Simulation summary

At the mBJ level, MgZnC (magnesium zinc carbide) (space group P4<sub>2</sub>22) shows a harmonic mean of the directional hole effective masses of 0.301 m₀ and a median optical excitation energy of 4.908 eV.

According to PBEsol, 4H-SiC ([1-100], [11-20] shear strain component = +3%) has a harmonic mean of the directional hole effective masses of 0.686 m₀, an energy difference ΔE with respect to the unstrained lattice of 5.546 meV per atom and a shearing stress (τ) of 5.694 GPa. In the lab, unstrained SiC (4H, P63mc) shows a hole mass of 1 m_e (density-of-states).

According to PBEsol, Ca<sub>3</sub>Ga<sub>3</sub>Si<sub>2</sub>SbO<sub>14</sub> (space group P321) (biaxial ε<sub>∥</sub> = +1.5%, (0001) plane) (remark: doubtful) has a harmonic mean of the directional hole effective masses of 4.253 m₀.

According to r2SCAN, ordered Ba<sub>0.25</sub>Ca<sub>0.75</sub>Se (space group Cmmm) has a harmonic mean of the directional hole effective masses of 0.493 m₀, a shear modulus (VRH average) of 30.69 GPa, an aggregate Young's modulus Y (VRH) of 75.86 GPa, a Poisson's ratio (Hill) of 0.236 and a polycrystalline longitudinal sound velocity of 4.641 km/s.

At the PBEsol+SOC level, Cs<sub>2</sub>NaScCl<sub>6</sub> double perovskite (using the Cs<sub>2</sub>NaTbCl<sub>6</sub> cell parameters) (remark: doubtful) shows a harmonic mean of the directional hole effective masses of 1.922 m₀.

At the PBEsol level, PbTl<sub>2</sub>MoWO<sub>8</sub> (space group R3m) (remark: doubtful) shows a harmonic mean of the directional hole effective masses of 1.318 m₀.

According to PBEsol, BaPdO<sub>3</sub> (barium palladium oxide) (space group P6<sub>3</sub>mc) (remark: doubtful) has a harmonic mean of the directional hole effective masses of 3.161 m₀.

At the PBEsol level, YAlGeO5 (space group Pbam) (+3.38% shear strain between [100] and [001]) (remark: doubtful) shows a harmonic mean of the directional hole effective masses of 1.290 m₀.

According to HSE06, Na<sub>3</sub>AlF<sub>6</sub> (sodium aluminum fluoride) (space group I4/mmm) (P = 15 GPa) (remark: doubtful) has a harmonic mean of the directional hole effective masses of 4.430 m₀.

At the r2SCAN level, GaBiTa<sub>2</sub>O<sub>8</sub> (gallium bismuth tantalum oxide) (space group Cm) shows a harmonic mean of the directional hole effective masses of 1.422 m₀.

At the PBEsol level, In<sub>4</sub>CO<sub>4</sub> (space group Cmc2<sub>1</sub>) shows a harmonic mean of the directional hole effective masses of 0.513 m₀.

At the PBEsol level, spinel Si<sub>3</sub>N<sub>4</sub> (remark: doubtful) shows a harmonic mean of the directional hole effective masses of 0.764 m₀.